Q: What does harmonic transition-state theory on RPBE//rev-vdW-DF2 give for Ta(CH3)3Cl2(a) → Ta(CH2)(CH3)2Cl2(a) + H(a) on Al-terminated Al3Ta(110) predosed to a coverage of 17.9 Ta atoms/nm² (slab area 1.4 × 10⁻¹⁴ cm² per cell) (remark: may be too fast, as any rise to the separated fragments isn't counted)?
A: The log10 of the reactive sticking coefficient at 300 °C is 0.0.

Q: What does harmonic transition-state theory on RPBE//rev-vdW-DF2 give for decomposition of adsorbed RhCl(PF3)2 to adsorbed RhCl(PF3) and adsorbed PF3 on Rh(211) with 5.6 preadsorbed Al atoms per nm² (slab area 1.78 × 10⁻¹⁴ cm² per cell) (remark: may be too fast, as any rise to the separated fragments isn't counted)?
A: The log10 of the reactive sticking coefficient at 300 °C is 0.0.

Q: What does harmonic transition-state theory on RPBE//rev-vdW-DF2 give for the reaction CH4* → CH3* + H* on Si-terminated tetragonal MoSi2(112) precovered with 6.5 CH3 per nm² (slab area 1.24 × 10⁻¹⁴ cm² per cell) (remark: the layer has a lower arrangement that the search missed; the surface itself rearranges; may include a further rebuilding of the surface)?
A: The log10(reaction probability per collision from the gas) at 300 °C, site blocking by the layer ignored is -25.5.

Q: What does harmonic transition-state theory on rev-vdW-DF2 give for the reaction Ru(Me-amd)2(CO)2* → Ru(Me-amd)(CO)2* + Me-amd* on Al-terminated RuAl(100) precovered with 1.9 Me-amd per nm² (1.61 nm² cell, Me-amd: N,N'-dimethylacetamidinate) (remark: this method missed its lab check on clean surfaces' barriers; any barrier to entering the layer is left out; DFT didn't follow the whole path; may be too fast, as any rise to the separated fragments isn't counted)?
A: The log10(reaction probability per collision from the gas) at 300 °C, site blocking by the layer ignored is 0.0.

Task: estimate the harmonic transition-state theory on optB88-vdW//rev-vdW-DF2 result for the reaction SiH2I2* → SiH2I* + I* on Si-terminated C54-TiSi2(111) precovered with 10.3 CH3 per nm² (1.36 nm² cell) (remark: the same calculation in rev-vdW-DF2 missed its lab check on clean surfaces' barriers; the layer has a lower arrangement that the search missed; the surface itself rearranges; counts from the reactant's rearranged layer; may include a further rebuilding of the surface; the barrier may be too low, as DFT didn't follow the whole path).
Answer: log10(reaction probability per collision from the gas) at 300 °C, site blocking by the layer ignored -13.2

Task: estimate the harmonic transition-state theory on RPBE//rev-vdW-DF2 result for the splitting of surface-bound CH3CH(CH3)OH into surface-bound CH3C(CH3)OH and one H adatom on Mo(110) with C6H5C2H5 preadsorbed at an areal density of 1.7 nm⁻² (1.75 nm² cell, PhEt: ethylbenzene) (remark: the search may have missed a lower arrangement of the layer; any barrier to entering the layer is left out; may be too fast, as any rise to the separated fragments isn't counted).
Answer: log10(reaction probability per collision from the gas) at 300 °C, site blocking by the layer ignored -16.6

Q: What does harmonic transition-state theory on RPBE//rev-vdW-DF2 give for the reaction SiH3Cl* → SiH2Cl* + H* on Si-terminated PtSi(011) (axes b < a < c) precovered with 4.4 PF3 per nm² (slab area 1.58 × 10⁻¹⁴ cm² per cell) (remark: the layer has a lower arrangement that the search missed; counts from the reactant's rearranged layer; the search may have missed a lower arrangement of the layer; any barrier to entering the layer is left out)?
A: The log10(reaction probability per collision from the gas) at 300 °C, site blocking by the layer ignored is -8.7.

Task: estimate the harmonic transition-state theory on r2SCAN+rVV10//rev-vdW-DF2 result for NH3* → NH2* + H* on Ru(0001) with 1.9 nm⁻² of preadsorbed N,N'-dimethylacetamidinate (1.59 nm² cell, Me-amd: N,N'-dimethylacetamidinate) (remark: the same calculation in rev-vdW-DF2 missed its lab check on clean surfaces' barriers; any barrier to entering the layer is left out).
Answer: log10(reaction probability per collision from the gas) at 300 °C, site blocking by the layer ignored -4.9